Calculations on the gas-phase dissociative ionization e⁻ + WO(NMe2)2 → WO(NMe2) + NMe2⁺ (rearranged) + 2 e⁻ with B2GP-PLYP-D3(BJ)//ωB97X-D3(BJ) (remark: not checked against measurements) yield a 0 K thermochemical limit for the reaction of 10.18 eV.

Calculations on O-site vacancy in 5:1 In:Sc amorphous oxide (cation atomic ratio) (mean over sites) with r2SCAN meta-GGA (remark: a learned potential made the glass; probably too shallow; leaves out levels buried in the valence band, so may be too shallow) yield an occupied defect-state KS energy minus CBM energy, charge 0 of -0.66 eV.